Computed values

Calculations on Al1 N4 Ta1 Ti1 (Imma, orthorhombic) with DFT-r2SCAN yield a volume of 10.9 Å³/atom.
Calculations on Ba3 In4 O9 (R32, rhombohedral) with DD-r²SCANH with spin-orbit coupling yield a computed band gap of 4.03 eV.
With DFT-r2SCAN, we obtain for As1 N1 Sr2 Zn1 (P2$_{1}$/m, monoclinic) a shear modulus of 35 GPa and a Young's modulus of 88 GPa.
With HSE06 fit to orders, we obtain for Fe3 O6 Po1 Sr2 (I$\bar{4}$2m, tetragonal) (transition: Néel) a mean-field Néel temperature by the fit to orders in HSE06 of 1333 K, a Curie-Weiss temperature by the fit to orders in HSE06 of -1452 K, a magnon bandwidth by the fit to orders in HSE06 of 137 meV and a magnon speed by the fit to orders in HSE06 of 43.4 km/s.
Calculations on Cs4 In1 Na1 Sn3 (Cc, monoclinic) with DFT-HSE06 yield a computed band gap of 1.03 eV.
Calculations on Hf1 N2 Sr1 (P4/nmm, tetragonal) with DFT-r2SCAN yield a density of 7.33 g/cm³ and a cohesive energy of 6.05 eV/atom.
Calculations on F7 Mn2 (Cmmm, orthorhombic) with r²SCAN+U yield a net moment of 0.00 μB/atom.
With DFT-r2SCAN, we obtain for vanadium dioxide(M) (non-spin-polarized) a shear modulus of 96.8 GPa and a Young's modulus of 252 GPa.
With HSE06+D3, we obtain for Co1 O7 Ta2 (C2/m, monoclinic) a computed least direct gap of 2.88 eV and a density of 7.15 g/cm³.
With DFT-r2SCAN, we obtain for a (2 1 1) slab of Ba1 Nb1 O6 Ru1 Sr1 (F$\bar{4}$3m, cubic) a surface energy of 1.47 J/m2.
Calculations on Na1 O6 Re1 Si1 (P2/c, monoclinic) with r²SCAN+rVV10 yield a volume of 13.2 Å³/atom.
With DFT-r2SCAN, we obtain for InZr2TiN5 (Cm) a volume of 14.4 Å³/atom.
With DFT-r2SCAN, we obtain for K4 Li1 N3 Sn2 (P2$_{1}$, monoclinic) a volume of 27.2 Å³/atom.
Calculations on Al2 Nb6 O11 (P$\bar{3}$m1, trigonal) (non-spin-polarized) with r²SCAN+U yield a density of 5.88 g/cm³.
Calculations on Sb5 Ti1 Y4 (Pmmn, orthorhombic) with r²SCAN+rVV10 yield a net moment of 0.00 μB/atom.
With DFT-r2SCAN, we obtain for C2 Ti1 W1 (P4/mmm, tetragonal) an energy of formation of -0.48 eV/atom.